{"compound": "H-terminated Si(110) (apart from the reaction site)", "system": "band of the rock of SiH3 bonded to Ge (2 modes per cell) at the reacting site after the step SiH4(g) → SiH3* + H* (at two bonded surface atoms (bare Ge and bare Ge)), 1.3 nm² cell", "method": "r2SCAN+rVV10", "remark": "not checked against measurements; this method's intensities are noisy on Si and Ge, and weak ones by twofold or more; the product may have lower forms", "IR intensity per cell from the dynamic dipole normal to the surface [km/mol]": 0.7}
{"compound": "α-cristobalite SiO2(101) with a single-silanol density of 4.9 nm⁻²", "system": "band of the skeletal bend at CH bonded to two C and Ru (mixed with the bend of CH bonded to two C and Ru; skeletal bend at Ru bonded to five C and two O; the higher in wavenumber of 2 such; one mode per cell) at the reacting site after the step O-H* + RuCp2 → O-Ru(C5H5)* + CpH, 1.6 nm² cell", "method": "r2SCAN+rVV10", "remark": "not checked against measurements; the product may have lower forms", "IR intensity per cell from the dynamic dipole normal to the surface [km/mol]": 2.1}
{"compound": "hydroxylated alpha-Al2O3 (0001) carrying 15.3 × 10¹⁴ bridging OH/cm²", "system": "band of the O-H stretch of hydrogen-bonded OH bonded to two Al (2 modes per cell) at the reacting site before the step O-H* + HfCl4 → O-HfCl3* + HCl, 1.4 nm² cell", "method": "DFT (PBEsol)", "remark": "not checked against measurements; rough, from few k-points", "total in-plane IR intensity per cell (both components added) [km/mol]": 1400}
{"compound": "bare (0001)-oriented Ru", "system": "band of the rock of CH3 bonded to Si (mixed with the rock of CH3 bonded to Ru and Si; one mode per cell) at the reacting site before the step Cl* + SiMe3* → SiMe3Cl (earlier: SiMe3Cl dissociates at its bond to Cl), 1.0 nm² cell", "method": "r2SCAN+rVV10", "remark": "not checked against measurements", "IR intensity per cell from the dynamic dipole normal to the surface [km/mol]": 0.6}
{"compound": "β-Si3N4(0001) with 6.0 NH2 and 6.0 NH per nm²", "system": "band of the wag of SiH2 bonded to I and N (one mode per cell) at the reacting site after the step N-H* + SiH2I2 → N-SiH2I* + HI, 1.5 nm² cell", "method": "DFT (PBEsol)", "remark": "not checked against measurements; the product may have lower forms; rough, from few k-points", "total in-plane IR intensity per cell (both components added) [km/mol]": 230}
{"compound": "Si0.5Ge0.5(100), with OH on each dimer's Si and H on its Ge, on alternate sides of the row", "system": "band of the O-H stretch of OH bonded to Si (4 modes per cell), 1.2 nm² cell", "method": "DFT (PBEsol)", "remark": "not checked against measurements; one random arrangement of the alloy", "IR intensity per cell from the dynamic dipole normal to the surface [km/mol]": 62}
{"compound": "aminated monoclinic HfO2(001), with 3.8 bridging NH2 and 3.8 bridging OH per nm²", "system": "band of the symmetric N-H stretch of NH2 bonded to two Hf (4 modes per cell), 1.1 nm² cell", "method": "DFT (PBEsol)", "remark": "not checked against measurements", "IR intensity per cell from the dynamic dipole normal to the surface [km/mol]": 6.9}
{"compound": "Ge(100)-(2×1), with one OH and one H on each dimer, and every OH on the same side of the row", "system": "band of the Ge-O stretch of OH bonded to Ge (2 modes per cell) at the reacting site before the step O-H* + Hf(NEtMe)4 → O-Hf(NEtMe)3* + HNEtMe, 1.3 nm² cell", "method": "DFT (PBEsol)", "remark": "not checked against measurements; rough, from few k-points", "total in-plane IR intensity per cell (both components added) [km/mol]": 79}